DFT results

crystal & space group & system & method & remark & result & experiment \\
\hline
TiNbGe4(110) & F222 & slab thickness = 6.6 Å & PBEsol & doubtful: it includes the strain energy of another functional's geometry & surface energy per unit area 1.55 J/m^2 & - \\
ScAl3N4 & Pm-3m & - & PBE & - & frequency of the highest optical mode at Γ in the computed cell 692.8 cm-1; excess enthalpy over a mechanical mixture of Fm-3m ScN and Fm-3m AlN 150.0 meV atom⁻¹ & - \\
alpha-TiNBr & Pmmn & sheet, 1 layer & RPBE & - & CBM depth below vacuum 5.35 eV & - \\
NbMnN(110) & I4_1md & slab thickness = 4.5 Å & PBE & - & E_vac − EF 3.47 eV & - \\
Si5C3Sn2 & Cm & - & r²SCAN & - & enthalpy of formation 0.30 eV atom⁻¹ & - \\
Hg2Zn3S5 & Cm & neutral sulfur-site vacancy (V_S) (site 4 of 5), vs. pure elements, 30 atoms/cell & MACE-MPA-0 (machine-learned potential) & - & defect formation enthalpy ΔHf 2.01 eV & - \\
Cu2IBr & P-4m2 & - & PBEsol & doubtful: differences from other cells or methods may come from unequal k-meshes, smearings or other settings & mean electronic dielectric constant ε∞ 7.449; long-wavelength index of refraction (isotropic average) 2.729 & - \\
c-boron phosphide(110) & - & slab thickness = 6.4 Å & SCAN & - & ionisation energy 6.03 eV & - \\
GaAlP2(11-20) & P3m1 & slab thickness = 9.6 Å & PBE+D3(BJ) & doubtful: it includes the strain energy of another functional's geometry & surface energy per unit area 1.01 J/m^2 & - \\
TiNbO4(010) & Cmmm & slab thickness = 6.8 Å & PBE & - & mean density of states in a window of roughly ±0.2 eV centred on EF 0.677 states/eV per atom & - \\
SnGe3(11-20) & P3m1 & 10.4 Å thick hydrogen-passivated film & PBEsol & - & z_max − z_min of the non-H nuclei in the slab 8.522 Å; smallest separation between two non-hydrogen atoms 2.452 Å & - \\
Bi3SbTe6 & Cm & sheet, 2 layers & PBEsol+D3(BJ) & - & cleaving energy 0.82 J/m^2 & - \\
CdHgZnS3 & P3m1 & neutral Zn vacancy (site 1 of 2), 36-atom cell & PBE & - & average displacement of first-nearest-neighbor atoms away from the defect site 0.137 Å; maximum host-atom displacement Δr_max 0.265 Å & - \\
Ga3Al5N8 & P3m1 & silicon atom occupying a gallium lattice site (Si_Ga) (site 1 of 3), doped with 16.7% silicon & HSE06 & - & theoretical largest gap near EF 2.255 eV; theoretical E_LUMO − E_HOMO 0.000 eV & - \\
CsGaS2-mC16 & C2/c & (001) surface, 11.0 Å film & HSE06 & - & theoretical band gap 3.68 eV & - \\
Ti2SnN3Br(110) & P4/mmm & slab thickness = 6.5 Å & PBE & - & mean density of states in a window of roughly ±0.2 eV centred on EF 0.311 states/eV per atom & - \\
Fe2TeO6 & P42/mnm & (001) surface, 17.9 Å film & r²SCAN & not the ground state & magnetic moment per atom 1.04 Bohr magnetons per atom & - \\
SnGeS4 & - & 2D form & PBEsol & - & ionisation energy 6.46 eV & - \\
WMoSSe3 & Cm & - & optB88-vdW & - & hole effective mass mh* harmonically averaged over directions 0.905 mₑ & - \\
Ga2PAs & R3m & neutral phosphorus-site vacancy (V_P) (site 1 of 2), vs. pure elements, 32 atoms/cell & PBEsol & doubtful: it includes the strain energy of another functional's geometry & defect formation enthalpy ΔHf 2.76 eV & - \\
rutile-type silica(100) & - & slab thickness = 8.5 Å & PBEsol & - & surface energy per unit area 1.58 J/m^2 & SiO2 (amorphous): mean surface energy = 0.259 J/m² (296 K, surface enthalpy, dried precipitated silica gel, heat of solution calorimetry) \\
L12 Ni3Pt(111) & - & slab thickness = 8.4 Å & revPBE & - & mean density of states in a window of roughly ±0.2 eV centred on EF 1.635 states/eV per atom; electron spin polarization in an energy window around EF -77.43 %; maximum local spin moment 0.826 μ_B & - \\
Mn2FeNi & P4/mmm & (110) surface, 8.0 Å film & r²SCAN & - & magnetic moment per atom 2.65 Bohr magnetons per atom & - \\
GaAl4P3As2 & R3m & (11-20) surface, 5.9 Å film & WC & - & CBM depth below vacuum 5.07 eV & - \\